DFT results

amorphous 3:1:2 indium-gallium-zinc oxide, O atom (bonded to 3 In and 1 Zn at 2.11 to 2.56 Å), quenched, defect-free, sample ID 4 by HSE06 on r2SCAN geometries (remark: such values missed their lab check; a learned potential made the glass) => quadrupole coupling C_Q of ¹⁷O 4.11 MHz
chlorine-terminated m-HfO2(-111) with a Cl surface density of 9.2 nm⁻², reaction Hf* + 4 Cl* + 2 Hdmae(g) → Hf vacancy + HfCl2(dmae)2(g) + 2 HCl(g) (dmae = 2-dimethylaminoethoxide) at a top Hf atom (originally bonded to 4 O and 3 Cl), periodic surface cell, 1.31 nm² in area by RPBE//r2SCAN+rVV10 (remark: r2SCAN+rVV10 missed its lab check on which materials etch; includes the strain of a crowded layer; may include a rearrangement of the surface) => overall reaction energy per atom removed -2.15 eV
trisilylamine adsorbed on bare TiN(100), coverage 0.86 per nm², reacted: its N on 1 Ti, 2 of its Si on 1 N, 4 of its H on 1 Ti, rearranged, and in the adsorbate 1 Si-H bond opened and 1 Si-H bond formed by r2SCAN+rVV10 (remark: this method missed its lab check; other products may be lower) => reactive adsorption energy from the gas (negative if exothermic) -2.49 eV
a-In-Ga-O (cation ratio In:Ga = 1:1), O atom (bonded to 2 In and 1 Ga; to 2 In and 2 Ga without the defect; 2.65 Å from the defect) at an O vacancy holding one H (charge +1; as H on metal; the missing O was bonded to 2 In and 1 Ga; nearest metals Ga at 1.7 Å, In at 2.1 Å, In at 2.8 Å, Ga at 3.1 Å and Ga at 3.2 Å) by HSE06 on r2SCAN geometries (remark: such values missed their lab check; a learned potential made the glass) => quadrupole coupling C_Q of ¹⁷O 4.52 MHz
beta-Si3N4, Zr_{Si}, charge -1, spin 1/2, about Cs symmetry, nucleus: Si with 4 N at 1.73 to 1.74 Å, 4.59 Å from the atom with the most spin by DD-PBE0 on HSE06 geometries (remark: the isotropic part lacks core polarization) => isotropic ²⁹Si hyperfine coupling a -50.0 MHz, axial ²⁹Si hyperfine coupling b (A∥ = a + 2b) -2.83 MHz
NiSi (Pnma), unsupported 1.84-nm-thick nanosheet with (010) faces, made, 11 atomic layers thick, top surface covered by an ordered oxygen overlayer at 3.5 atoms nm⁻² by r2SCAN meta-GGA (remark: this method missed its lab check on elements' work functions) => work function (mean of the top and bottom faces) 4.93 eV
gas-phase reaction Pt(CH3)3Cp → Pt(CH3)3 + Cp by optB88-vdW//PBE0-D3(BJ) (remark: not checked against measurements) => reaction enthalpy at 298 K 272.7 kJ/mol
amorphous 3:1:1 indium-gallium-zinc oxide, O atom (of a hydroxyl; neighbours In at 2.20 Å (which has 5 O), In at 2.26 Å (5 O), In at 2.36 Å (4 O); H at 0.972 Å; 0.97 Å from the defect) at an O vacancy holding two H (charge +2; as one H on metal and a hydroxyl; the missing O was bonded to 2 In and 2 Zn; nearest metals In at 2.0 Å, Zn at 2.2 Å, In at 2.4 Å, Zn at 2.7 Å and Zn at 3.1 Å) by r2SCAN meta-GGA (remark: not checked against measurements; a learned potential made the glass; without the cell's charged background, about 0.2 eV higher per unit of positive charge; with the core hole its sign may differ) => initial-state O 1s binding-energy shift (relative to its element's mean in the defect-free film) 1.31 eV, initial-state O 1s binding-energy shift (relative to the same atom without the defect) 1.73 eV